With r2SCAN+rVV10//rev-vdW-DF2, we obtain for the reaction of adsorbed Si2H6 with adsorbed chlorine to form adsorbed SiH3SiH2 and adsorbed HCl on Ni/Si-terminated NiSi(111) carrying 6.9 preadsorbed Cl atoms per nm² (cell cross-section 1.16 nm^2) (remark: the same calculation in rev-vdW-DF2 missed its lab check on clean surfaces' barriers; the surface itself rearranges) a reverse activation energy relative to the separately adsorbed products of 0.92 eV.